With PET-OMat-S (machine-learned potential), we obtain for orthorhombic intermetallic Nb$_2$Mo$_4$RuPt (Pmmm) (remark: without LO-TO splitting) a highest optical phonon frequency at Γ of 327 1/cm.
With r2SCAN, we obtain for cubic zirconium iron oxide (Zr$_3$FeO) (Pm$\bar{3}$m) (remark: not the ground state; without LO-TO splitting) a highest optical phonon frequency at Γ of 536 1/cm.
With PBEsol, we obtain for monoclinic KAgAsCl$_6$ (C2) (remark: without LO-TO splitting) a highest optical phonon frequency at Γ of 285 1/cm.
With r2SCAN, we obtain for hexagonal ordered LuCl$_{1.5}$I$_{1.5}$ (P$\bar{6}$) (remark: without LO-TO splitting) a highest optical phonon frequency at Γ of 277 1/cm.
With HSE06, we obtain for hexagonal sodium silver gold telluride (Na$_2$AgAuTe$_2$) (P$\bar{6}$m2) (remark: without LO-TO splitting) a highest optical phonon frequency at Γ of 165 1/cm.
Calculations on tetragonal intermetallic LiTi$_2$Ir$_3$ (P4/mmm) with HISS (remark: without LO-TO splitting) yield a highest optical phonon frequency at Γ of 577 1/cm.
Calculations on tetragonal strontium nickel silicide (SrNi$_2$Si$_2$) (I4/mmm) (biaxially strained by -2.4% in the (001) plane) with r2SCAN (remark: without LO-TO splitting) yield a highest optical phonon frequency at Γ of 373 1/cm.
With PET-MAD-S 1.6 (machine-learned potential), we obtain for orthorhombic intermetallic Sr$_2$AuCu (Amm2) (remark: without LO-TO splitting) a highest optical phonon frequency at Γ of 134 1/cm.